| Compound | Space group | Theory | Remark | Excess enthalpy over a mechanical mixture of P4/mmm Sr2CaSbBr3 and P4/mmm Sr2CaSbCl3 [meV/atom] |
|---|---|---|---|---|
| tetragonal Sr2CaSbBr2Cl | P4/mmm | LDA | doubtful: it includes the strain energy of another functional's geometry | 1.217 |
| Sr2CaSbBrCl2 | P4/mmm | LDA | doubtful: it includes the strain energy of another functional's geometry | 1.589 |